Simulation summary

We ran SevenNet-l3i5 (machine-learned potential) on SnGe4Se4Te (space group R3m, No. 160) (+1.5% biaxial strain in the (0001) plane, other dimensions held) and found that its energy relative to the unstrained structure is 3.657 meV/atom and its mean in-plane stress (negative in compression) is 1.474 GPa.